First-principles data

Formula	Symmetry	System	Method	Remark	net spin magnetization integrated over the cell [Bohr magnetons]	Maximum local spin moment [Bohr magnetons]
rock-salt MgSe	Fm-3m	Mo substituting for Mg, 1 in 27	PBEsol+U	doubtful: the moment doesn't fit the electron count, so bands are partly filled on this k-mesh	2.706	2.107